Calculated properties

We ran LAK with a full core hole on r2SCAN geometries on the O atom (of those within 4 Å) whose 1s level changes most at an O vacancy (charge +2) in InGaZnO4 (amorphous, low density, 5.53 g/cm³) (remark: such values missed their lab check; a learned potential made the glass; some sites include a lasting rearrangement of the glass) and found that its photon energy at which the O K-edge absorption cross-section rises to 0.25 Mb (mean of 16 sites, 1 eV broadening, calibrated on the experimental ZnO peak) is 531.64 eV, its minimum O K-edge absorption onset over 16 sites (cross-section threshold 0.25 Mb, 1 eV broadening, calibrated to the measured ZnO peak) is 530.29 eV, its highest O K-edge XAS onset energy among 16 sites (at a cross section of 0.25 Mb, broadened by 1 eV, aligned to the experimental ZnO peak) is 532.99 eV, its 1σ width of the distribution of O K-edge absorption onset energies over 16 sites is 0.75 eV, its centre of gravity of the oxygen K-edge absorption spectrum over 528–548 eV, with 1 eV broadening and calibration to the measured peak of ZnO, averaged across 16 sites is 538.34 eV and its min E_centroid across 16 sites for O K-edge XAS (528–548 eV, 1 eV broadening, calibrated on the measured ZnO peak) is 537.92 eV.